DFT results

Formula, System, Theory, Remark, Result
monoclinic (P21/c) Hf0.5Zr0.5O2 with Al on 12.5% and Si on 6.25% of cation sites and compensating vacancies on 3.12% of O sites, "fully relaxed, single Hf13Zr13Al4Si2O62 SQS", LDA, -, "average low-frequency dielectric constant at constant strain 17.3; lowest eigenvalue of the clamped static dielectric tensor 15.6; ε2^S (static, ε1^S ≤ ε2^S ≤ ε3^S, principal values) 17.8; largest eigenvalue of the static dielectric tensor at fixed strain 18.5"
polar orthorhombic HfO2 (space group 29) with cation-site Sr at 3.12% and compensating O vacancies on 1.56% of the O sublattice, "(111) layer biaxially strained by +2%, one Hf31SrO63 quasirandom cell, no configurational averaging", PBEsol, not checked against measurements, "average low-frequency dielectric constant at constant strain 24.9; static relative permittivity εr along the film normal at constant strain 23.3; direction-averaged optical permittivity 5.06; static dielectric constant for E ∥ a (long axis), clamped cell 21.7; κ along b (static, fixed strain) 26.9; εcc(0) at fixed strain, c being the polar axis 26.1"
tetragonal P42/nmc phase of ZrO2 with Si on 6.25% of the cation sublattice and charge-uncompensated vacancies on 1.56% of the O sublattice, "fully relaxed, single Zr30Si2O63 SQS", r2SCAN+rVV10, this method missed its lab check, "average low-frequency dielectric constant at constant strain 39.9; lowest eigenvalue of the clamped static dielectric tensor 22.1; ε2^S (static, ε1^S ≤ ε2^S ≤ ε3^S, principal values) 43.8; largest eigenvalue of the static dielectric tensor at fixed strain 54.0"
"tetragonal (P42/nmc) phase of Hf0.5Zr0.5O2 doped with Y on 6.25% of cation sites, with 1.56% of the O sites vacant for charge compensation", "εxx = εyy = +2% referred to the polar phase's (111) plane, this phase's own lowest-energy orientation, one SQS realization, Hf15Zr15Y2O63", LDA, "the same calculation in r2SCAN+rVV10 missed its lab check; the tetragonal cell is distorted, and is tetragonal only on average", "average low-frequency dielectric constant at constant strain 33.8; out-of-plane static permittivity at fixed strain, fourfold axis about 55° from the film normal 24.6; lowest eigenvalue of the clamped static dielectric tensor 21.5; ε2^S (static, ε1^S ≤ ε2^S ≤ ε3^S, principal values) 28.4; largest eigenvalue of the static dielectric tensor at fixed strain 51.5"
"tetragonal (P42/nmc) phase of ZrO2 doped with Sr on 3.12% of cation sites, with 1.56% of the O sites vacant for charge compensation", "εxx = εyy = -1% referred to the polar phase's (001) plane, this phase's own lowest-energy orientation, one SQS realization, Zr31SrO63", PBEsol, the same calculation in r2SCAN+rVV10 missed its lab check, "average low-frequency dielectric constant at constant strain 50.6; zero-frequency out-of-plane permittivity, strain-clamped, with in-plane fourfold axis 68.4; lowest eigenvalue of the clamped static dielectric tensor 22.1; ε2^S (static, ε1^S ≤ ε2^S ≤ ε3^S, principal values) 55.4; largest eigenvalue of the static dielectric tensor at fixed strain 74.4"
"monoclinic HfO2 (P21/c) alloyed with Si and Ce at 6.25% and 6.25% of the metal sites, respectively", "fully relaxed, single Hf28Si2Ce2O64 SQS", PBEsol, -, "average low-frequency dielectric constant at constant strain 18.8; lowest eigenvalue of the clamped static dielectric tensor 16.4; ε2^S (static, ε1^S ≤ ε2^S ≤ ε3^S, principal values) 18.7; largest eigenvalue of the static dielectric tensor at fixed strain 21.3"
monoclinic P21/c ZrO2 doped with 6.25% Si on the cation sites, "εxx = εyy = -2% referred to the polar phase's (111) plane, this phase's own lowest-energy orientation, one SQS realization, Zr30Si2O64", r2SCAN+rVV10, not checked against measurements; the monoclinic phase is strongly distorted, "average low-frequency dielectric constant at constant strain 22.2; static permittivity normal to the film at fixed strain, with its long axis at about 55° to the film's normal, its twofold axis at about 55° to the film's normal and the normal within its acute angle 20.1; direction-averaged optical permittivity 4.77; lowest eigenvalue of the clamped static dielectric tensor 16.7; ε2^S (static, ε1^S ≤ ε2^S ≤ ε3^S, principal values) 21.5; largest eigenvalue of the static dielectric tensor at fixed strain 28.5"
polar orthorhombic (Pca21) HfO2 with Y on 6.25% of the cation sites and Nb on 6.25% of the cation sites, "stress-free, one quasi-random Hf28Y2Nb2O64 cell", r2SCAN+rVV10, -, "average low-frequency dielectric constant at constant strain 22.2; static dielectric constant for E ∥ a (long axis), clamped cell 19.7; κ along b (static, fixed strain) 24.2; εcc(0) at fixed strain, c being the polar axis 22.6"
rutile TiO2 with 1 Ge for Ti in 8 formula units, "(110) film at 0% biaxial strain, space group C2/m, the ideal rutile cell's axes a ≤ b, single domain at 0 K and fixed strain", PBEsol, the same calculation in r2SCAN+rVV10 missed its lab check; for one orientation of the dopants; undoped rutile TiO2 comes out much too soft, mean static relative permittivity 162; out-of-plane ε(0) 98.4; static dielectric constant along a 141; zero-frequency dielectric constant for E ∥ b 141; total (ionic + electronic) dielectric constant in the c direction 202
Ce-doped polar orthorhombic HfO2 (Pca2₁) with Ce on 6.25% of cation sites, "(001) layer biaxially strained by +2%, one Hf30Ce2O64 quasirandom cell, no configurational averaging", r2SCAN+rVV10, not checked against measurements, "average low-frequency dielectric constant at constant strain 24.5; static relative permittivity εr along the film normal at constant strain 24.8; direction-averaged optical permittivity 4.88; static dielectric constant for E ∥ a (long axis), clamped cell 21.1; κ along b (static, fixed strain) 27.7; εcc(0) at fixed strain, c being the polar axis 24.8"
polar Pca2₁ phase of ZrO2 with 3.12 cat.% Al and F on 1.56% of anion sites, "fully relaxed, single Zr31AlO63F SQS", LDA, -, "average low-frequency dielectric constant at constant strain 24.3; static dielectric constant for E ∥ a (long axis), clamped cell 20.6; κ along b (static, fixed strain) 26.3; εcc(0) at fixed strain, c being the polar axis 26.0"
perovskite SrTiO3 with 1 Sr replaced by Mg in a supercell of 8 formula units, "stress-free, space group Amm2, pseudocubic axes a ≤ b ≤ c, single domain at 0 K and fixed strain", r2SCAN+rVV10 with PBEsol's Born charges and ε∞, "this method missed its lab check; the cell is polar, so this may be a frozen ferroelectric's response; omits the quantum motion that keeps real SrTiO3 non-polar", mean static relative permittivity 83.7; static dielectric constant along a 156; zero-frequency dielectric constant for E ∥ b 47.4; total (ionic + electronic) dielectric constant in the c direction 47.4